Computed values

r²SCAN ΔSCF predicts that a defect pair of Hf-site Ta and Hf-site Sc (Ta_Hf–Sc_Hf) in ordered Hf0.5Zr0.5O2 [Pc] (polar orthorhombic phase, Hf and Zr in alternate (001) planes, charge 0, atom: Ta with 7 O at 1.94 to 2.21 Å, part of the defect) (remark: such values missed their lab check, which had only other elements; the frozen core may make Ta's shifts 10 to 20% too large) has a ΔEB(Ta 4f) relative to Ta_Hf (q = +1) of -0.19 eV, an initial-state component of the Ta 4f XPS chemical shift, referenced to tantalum substituting for hafnium in the +1 charge state of -0.20 eV and a final-state screening term in ΔEB(Ta 4f) relative to Ta_Hf(q = +1) of 0.01 eV.
PBEsol on HSE06 geometries gives a Rh interstitial defect (Rh_i) in wurtzite gallium nitride (charge 0, spin 1/2, about C1 symmetry, nucleus: Ga with 3 N at 1.87 to 2.23 Å and 1 Rh at 2.21 Å, 2.21 Å from the atom with the most spin) a CQ(⁶⁹Ga) of 75.9 MHz and a net spin within the atom's Voronoi cell of 0.008 electrons.
DFT-HSE06 gives Ti-site Co (Co_Ti) in anatase titanium dioxide [I41/amd] (net spin 3 μB at charge +2 and 2 μB at charge +1, in a metastable form at charge +1) (remark: the same atoms are lower as another defect; the spin is unsure; the carrier changes its orbital on the way; the host also self-traps holes; such barriers missed their lab check, and real ones can be far lower) a Marcus barrier for valence-band hole capture by the +1 charge state of 0.00 eV.
r²SCAN on r²SCAN+rVV10 geometries gives a C atom (bonded to H and 2 C, and to Ru of the surface; one of 4 alike) of intact adsorbed NiCp2 on bare Ru(0001) (coverage 0.99 per nm²) (remark: partly dissociated, with a bond stretched by over 18%) an initial-state Bader charge of C (no core hole) of -0.14 e, a QTAIM charge of C in the presence of the core hole, including the hole's charge of -1.16 e, a Bader electron gain ΔN of the adsorbate in response to core ionization (overestimates the transferred charge) of 0.88 and an initial-state ΔBE(C 1s) range across like atoms (max − min) of 0.34 eV.
r²SCAN ΔSCF on HSE06 geometries predicts that an added F atom (bonded to 1 H at 0.94 Å; 1.7 Å into the amorphous SiO2 from the interface at the Si face (0001) of 4H-SiC) at a regular C-C bond with added F (charge +1; 0.2 Å into the 4H-SiC from the interface at the Si face (0001) of 4H-SiC) in a stack of SiO2 on the polar faces of 4H-SiC (model 4) (remark: atoms' shifts narrowly missed their lab check; one small model of the interface; the passivant doesn't stay bonded at the defect; a bond of the stack has broken; the named bond stays whole, and another breaks) has a F 1s core-electron binding energy (CEBE) from the 4H-SiC VBM, with one-line calibration to experiment of 685.28 eV.
LAK with a full core hole on r²SCAN geometries gives an O atom (of a hydroxyl; neighbours Zn at 1.95 Å (which has 4 O), Zn at 2.07 Å (4 O), Zn at 2.17 Å (4 O); H at 1.011 Å; 1.01 Å from the defect) at interstitial H (charge +1; as a hydroxyl; nearest metals Zn at 2.3 Å, Zn at 2.4 Å, Zn at 2.8 Å, Zn at 2.8 Å and Zn at 2.8 Å) in amorphous indium-zinc oxide (1:5 In:Zn) (remark: such values missed their lab check; a learned potential made the glass) an O K-edge onset energy relative to that of the same atom in the defect-free cell of 1.73 eV and an O K-edge XAS centroid shift vs. the same atom in the defect-free structure of 1.28 eV.
DFT-r2SCAN predicts that Sb substituting for Zr in amorphous Zr41Si11N48 (mean over sites) (remark: not checked against measurements; a learned potential made the glass; some hops differ from the host atom's; only 2 sites gave a value; sites were chosen for an easy hop of the host's atom) has a binding energy to a neighboring Zr vacancy (positive = attractive) of -0.63 eV and a vacancy-hop activation energy relative to Zr self-diffusion (migration barrier difference minus binding energy) of -1.23 eV.
PBEsol on HSE06 geometries predicts that an O vacancy with added S (charge 0; 2.6 Å into the amorphous InGaZnO4 from the interface; nearest its centre are S at 0.0 Å, Ga at 2.2 Å and Zn at 2.3 Å) in a stack of a-Al2O3-coated a-InGaZnO4 (remark: atoms' shifts narrowly missed their lab check; one small model of the interface) has an initial-state shift in the 1s binding energy of one oxygen atom caused by the defect centered 2.9 Å away of 0.24 eV, a defect-induced O 1s core-level binding energy shift (initial-state approximation, single atom at 3.0 Å from the defect centre, lower-valued of 2 groups there) of -0.07 eV, a defect-induced O 1s BE shift without final-state effects (one atom 3.0 Å from the defect center, higher signed value of the 2 site types there) of 0.01 eV, an initial-state shift in the 2p binding energy of one zinc atom caused by the defect centered 3.1 Å away of 0.02 eV, an initial-state shift in the 1s binding energy of one oxygen atom caused by the defect centered 3.1 Å away of 0.00 eV and a defect-induced ΔEB(O 1s) (initial state, averaged over 2 atoms 3.2 Å from the defect center) of 0.03 eV.
LAK on r²SCAN geometries predicts that an O atom (neighbours Zn at 1.92 Å (which has 4 O), Zn at 2.04 Å (4 O), Ga at 2.08 Å (4 O), In at 2.12 Å (5 O); 2.49 Å from the defect) at an O vacancy (charge 0; the missing O was bonded to 2 Ga and 2 Zn; nearest metals Ga at 1.5 Å, Ga at 1.6 Å, Zn at 2.5 Å, Zn at 2.8 Å and Zn at 3.3 Å) in non-crystalline In–Ga–Zn oxide with [In]:[Ga]:[Zn] = 1:1:4 (remark: such values missed their lab check; a learned potential made the glass; includes a lasting rearrangement of the glass) has a ¹⁷O quadrupole coupling C_Q (eQV_zz/h) of 1.60 MHz and an EFG tensor asymmetry of 0.32.
DFT-r2SCAN predicts that carbon-doped c-BN (F-43m) (C on 6.25% of B sites, 5.3×10²¹ C atoms per cm³) (periodic array of neutral dopants, at the undoped r2SCAN lattice, a competing form, site symmetry -43m) (remark: not checked against measurements) has an energy relative to the preferred configuration with 3m site symmetry of 0.56 eV, a ⟨dNN⟩ around C of 1.512 Å and a displacement of the C atom from its ideal lattice site of 0.00 Å.
HISS predicts that the F-for-O substitution in amorphous In-Zn oxide with 1 In to every 3 Zn (remark: a learned potential made the glass; not checked against measurements; some sites trap no further electrons; some of its traps are shallow in r2SCAN, and may ionise in a larger cell) has a standard deviation of the ε(+1/-1) transition level across defect sites of 0.37 eV.
ωB97X-D3(BJ) gives the reactant complex of the gas-phase protolysis MoH2(EtCp)2 + HI → MoH(EtCp)2I + H2 (singlet) a H–H distance (bond formed in the reaction) of 1.62 Å and a H–H Mayer bond order (bond formed in the reaction) of 0.06.
G0W0@ωB97X-D3(BJ)//ωB97X-D3(BJ) gives gaseous LaCp2H (name: bis(cyclopentadienyl)hydridolanthanum) (remark: not checked against measurements) an IE of occupied level 7, numbered from the top with degenerate levels merged of 13.5 eV, an IE of occupied level 8, numbered from the top with degenerate levels merged of 17.3 eV, an IE of occupied level 9, numbered from the top with degenerate levels merged of 17.8 eV, an IE of occupied level 10, numbered from the top with degenerate levels merged of 22.2 eV, an IE of occupied level 11, numbered from the top with degenerate levels merged of 24.1 eV and an IE of occupied level 12, numbered from the top with degenerate levels merged of 24.9 eV.
DFT-r2SCAN gives a Ga atom (bonded to 4 O; 2.90 Å from the defect) at interstitial H (charge +1; as a hydroxyl; nearest metals Ga at 2.4 Å, Ga at 2.4 Å, Ga at 2.6 Å, Ga at 2.9 Å and Ga at 2.9 Å) in amorphous gallium-zinc oxide (2:1 Ga:Zn) (remark: such values missed their lab check; a learned potential made the glass; includes a lasting rearrangement of the glass) a ⁷¹Ga C_Q of 20.0 MHz and an EFG tensor asymmetry of 0.83.
r²SCAN ΔSCF on r²SCAN+rVV10 geometries predicts that a surface O atom (bonded to H and Hf, and to Fe of the adsorbate; accepting an H bond from O; 0.1 Å above the adsorbate-free surface's top heavy atom) beside the adsorbed product of the step Fe(CO)5 → Fe(CO)4* + CO on hydroxylated (-111) face of monoclinic-phase HfO2 bearing 2.3 terminal and 2.3 bridging OH groups per square nanometer (coverage 0.76 per nm²) (remark: its lab check passed, but had no case like this; the product may have lower forms) has an O 1s BE shift from the substrate line (initial-state part only) of 0.83 eV.
LAK on r²SCAN geometries gives a Zn atom (bonded to 4 O and 1 H; to 5 O without the defect; 1.73 Å from the defect) at interstitial H (charge -1; as H on metal; nearest metals Zn at 1.7 Å, Zn at 1.7 Å, Ga at 2.6 Å, Ga at 3.0 Å and Zn at 3.4 Å) in amorphous gallium-zinc oxide (1:1 Ga:Zn) (remark: such values missed their lab check; a learned potential made the glass; the structure isn't a minimum in HSE06; usually not the lowest form at this charge) a QCC C_Q for Zn-67 of 22.8 MHz.
r²SCAN+rVV10 on r²SCAN geometries gives germanium interstitial in amorphous Zr2Al2O7 (charge +3, Fermi level at mid-gap, mean over cells' lowest sites) (remark: not checked against measurements; a learned potential made the glass) a formation energy in the Ge-rich limit (bulk Ge reference) of 1.92 eV and a solution energy referenced to the isolated Ge atom of -2.14 eV.
rev-vdW-DF2 predicts that solid Ta(C15H28N3)2(C3H9NSi)(NMe2) (C15H28N3 has SMILES CN(C)C(=NC1CCCCC1)[N-]C1CCCCC1, C3H9NSi has SMILES C[Si](C)(C)[N-2]) (molecular crystal, space group P21/c, 4 formula units per primitive cell) has a dens. of 1.384 g/cm^3 and a length of the crystallographic unique axis of 23.746 Å.
DFT-PBEsol predicts that polar o-ZrO2 co-doped on the cation sublattice with Si (3.12%) and Ti (3.12%) (stress-free, one quasi-random Zr30SiTiO64 cell, single domain, axis 1 the long one and 3 along the polarization as counted from fluorite) (remark: not checked against measurements; the polar phase is strongly distorted) has a piezoelectric tensor component e31 of -1.18 C m⁻², a piezoelectric tensor component e32 of -2.47 C m⁻², a piezoelectric tensor component e15 of -0.15 C m⁻² and a piezoelectric tensor component e24 of 1.19 C m⁻².
harmonic transition-state theory on rev-vdW-DF2 predicts that the surface reaction SiHCl3* → SiHCl2* + Cl* on CoSi (100), Co/Si-terminated, carrying 1.9 Cp per nm² beforehand (1.56 nm² cell) (remark: this method missed its lab check on clean surfaces' barriers; DFT didn't follow the whole path) has a log₁₀ of the forward rate constant kf (s⁻¹) at 200 °C of 9.4, a log₁₀ of the forward rate constant kf (s⁻¹) at 300 °C of 9.9, a log₁₀ of the forward rate constant kf (s⁻¹) at 400 °C of 10.3 and a lg(k_rev/s⁻¹) at 300 °C, site-normalised, unit coverages of -1.8.
ωB97M-V//ωB97X-D3(BJ) gives the vapor-phase conversion of Pt(CH2CHCH2)2 into PtH(CH2CHCH2)2(CH3) via CH4 oxidative addition a ratio of the Eckart tunneling-corrected to the uncorrected rate constant for the highest TS at 100 °C of 1.7, a ratio of the Eckart tunneling-corrected to the uncorrected rate constant for the highest TS at 200 °C of 1.4, a ratio of the Eckart tunneling-corrected to the uncorrected rate constant for the highest TS at 300 °C of 1.2 and a ratio of the Eckart tunneling-corrected to the uncorrected rate constant for the highest TS at 400 °C of 1.2.
DFT-r2SCAN gives C hopping between interstitial positions in Ru2Al3 [I4/mmm] (at the highest saddle for diffusion along [001], C next to 2 Ru and 2 Al) (remark: rough, from a coarse k-mesh) a relaxation volume of 12.7 Å³.
r²SCAN on HSE06 geometries gives Fe on Ge's site in rutile GeO2 [P42/mnm] (charge 0, spin 1, about D2h symmetry, nucleus: O with 3 Ge at 1.87 to 1.91 Å, 3.35 Å from the atom with the most spin, mean of 4 alike) an eQV_zz/h at the ¹⁷O nucleus of 7.89 MHz and a net spin within the atom's Voronoi cell of 0.001 electrons.
ωB97M-V/SMD//B3LYP-D4 predicts that the reaction Si(OH)F2-OSi(OH)3 + HF + H3PO4 (aq, Si-O cleavage, SiO2 cluster model) (3 further explicit waters, etchant at 1 mol/L, its parts already together, associative path) (remark: this method missed its lab check) has an electronic energy ΔE of the product complex referenced to the free reactants of -47.9 kJ/mol.
PBE0-D3(BJ)/SMD//B3LYP-D4 gives the aqueous cleavage of the Si-O bond of Si(OH)3-OH by F⁻ with NH4⁺ (3 further explicit waters, etchant at 1 mol/L, its parts already together, an alternative to the lowest path found, associative path) (remark: this method missed its lab check; a structure keeps a stray imaginary mode) a Gibbs free energy of activation ΔG‡ at 25 °C for the greatest climb from the reactants or any previously reached minimum of 55.4 kJ/mol.
r²SCAN+rVV10//rev-vdW-DF2 gives the reaction cyclo[C(O)CCH2CHCCCH2CH2]* + O* → cyclo[C(O)CCHCHCCCH2CH2]* + OH* on Ir(100) (remark: not checked against measurements) a surface reaction energy ΔE, each adsorbate in its own cell of -0.23 eV.
PBEsol on HSE06 geometries gives a Ge dangling bond (backed by three O) (charge +1; 4.4 Å into the amorphous GeO2 from the interface; nearest its centre are Ge at 0.0 Å, O at 1.7 Å and O at 1.7 Å) in a stack of GeO2 on Ge(001) (remark: atoms' shifts narrowly missed their lab check; one small model of the interface; atoms move off their sites) an initial-state shift in the 2p binding energy of one germanium atom caused by the defect centered 0.0 Å away of 1.68 eV, a defect-induced O 1s XPS binding energy shift in the initial-state approximation, averaged over the 2 atoms forming the lower-valued of 2 sets located 1.7 Å from the center of the defect of 1.02 eV, a defect-induced O 1s BE shift without final-state effects (one atom 1.7 Å from the defect center, higher signed value of the 2 site types there) of 1.08 eV, an initial-state shift in the 1s binding energy of one oxygen atom caused by the defect centered 1.9 Å away of 2.45 eV, an initial-state shift in the 1s binding energy of one oxygen atom caused by the defect centered 3.1 Å away of 0.86 eV and a defect-induced Ge 2p core-level binding energy shift (initial-state approximation, single atom at 3.2 Å from the defect centre, lower-valued of 2 groups there) of 0.64 eV.
DFT-HSE06 predicts that N on O's site next to Sn on Ga's site in beta-Ga2O3 [C2/m] (in its lowest form at each charge) (remark: not checked against measurements) has a lowest eigenvalue of the elastic dipole tensor in charge state 0 (positive for lattice expansion) of 8.9 eV, a middle principal value of the elastic dipole tensor Pij at q = 0 (positive = expands the crystal) of 10.1 eV and a largest eigenvalue of the defect force-dipole tensor at charge 0 (positive when the defect expands the lattice) of 11.1 eV.
DFT-PBEsol predicts that Si randomly substituted for Al in scandium trialuminide [Pm-3m] (12.0 per 100 lattice sites, or 16% of the Al sites) has a root mean square deviation (RMSD) of atomic positions from the lattice sites of 0.05 Å and a max. principal strain vs. ideal crystal of equal volume, any cell, ±2 % points of 0.3 %.
optB88-vdW//rev-vdW-DF2 gives the reaction Ni(tmeda)Cl2(g) + 5/3 Al(CH3)3(g) → NiAl(s) + 2/3 AlCl3(g) + tmeda(g) + 5/2 C2H4(g) + 5/2 H2(g) (tmeda: tetramethylethylenediamine) (remark: this method missed its lab check, putting depositions too far uphill) an electronic contribution to the reaction energy of 0.08 eV, a reaction Gibbs energy at 200 °C with all gaseous species at partial pressures of 1 bar of -2.63 eV, a reaction Gibbs energy at 300 °C with all gaseous species at partial pressures of 1 bar of -3.09 eV and a reaction Gibbs energy at 400 °C with all gaseous species at partial pressures of 1 bar of -3.54 eV.
TASK gives a Si vacancy near the interface of Hf0.5Zr0.5O2/SiO2 on Si(001) (7.2 Å into the Si from interface 1, the upper (001) face of Si against SiO2, at a site bonded to 4 Si) (remark: one site in one model; a nearby site is lower; a lower state of another sort isn't counted; the same calculation in HSE06 missed its lab check) an effective U for charge state +1 of 0.43 eV.
r²SCAN+rVV10 predicts that interstitial K in ZnTe [F-43m] (remark: the guest may have taken a host atom's site; this charge state isn't settled) has a net atomic charge of K from Bader analysis, defect charge state -1 of 0.70 e.